{"formula": "orthorhombic intermetallic BaPd₃Sn", "sg": "Imma", "xc": "r²SCAN", "reflectivity (450 nm) [%]": 56, "reflectivity (550 nm) [%]": 51, "reflectivity (633 nm) [%]": 48, "reflectivity (650 nm) [%]": 49}
{"formula": "tetragonal intermetallic Ag₂Ga₂Bi", "sg": "I4/mmm", "xc": "r²SCAN", "reflectivity (450 nm) [%]": 76, "reflectivity (550 nm) [%]": 75, "reflectivity (633 nm) [%]": 76, "reflectivity (650 nm) [%]": 76}
{"formula": "tetragonal intermetallic Nb₂VIr₉", "sg": "P4/mmm", "xc": "r²SCAN", "reflectivity (450 nm) [%]": 64, "reflectivity (550 nm) [%]": 64, "reflectivity (633 nm) [%]": 64, "reflectivity (650 nm) [%]": 64}
{"formula": "cubic intermetallic NbV", "sg": "Pm3̄m", "xc": "r²SCAN", "reflectivity (450 nm) [%]": 57, "reflectivity (550 nm) [%]": 57, "reflectivity (633 nm) [%]": 55, "reflectivity (650 nm) [%]": 56}
{"formula": "orthorhombic intermetallic Pt₂Cu", "sg": "Pnma", "xc": "r²SCAN", "reflectivity (450 nm) [%]": 64, "reflectivity (550 nm) [%]": 69, "reflectivity (633 nm) [%]": 72, "reflectivity (650 nm) [%]": 73}
{"formula": "rhombohedral intermetallic Ca₂Pt₇", "sg": "R3̄m", "xc": "r²SCAN", "reflectivity (450 nm) [%]": 59, "reflectivity (550 nm) [%]": 62, "reflectivity (633 nm) [%]": 66, "reflectivity (650 nm) [%]": 66}
{"formula": "cubic intermetallic Sc₂RuCu", "sg": "Fm3̄m", "xc": "r²SCAN", "reflectivity (450 nm) [%]": 42, "reflectivity (550 nm) [%]": 47, "reflectivity (633 nm) [%]": 49, "reflectivity (650 nm) [%]": 50}
{"formula": "orthorhombic intermetallic Sr₃In₁₁", "sg": "Immm", "xc": "r²SCAN", "reflectivity (450 nm) [%]": 68, "reflectivity (550 nm) [%]": 67, "reflectivity (633 nm) [%]": 64, "reflectivity (650 nm) [%]": 64}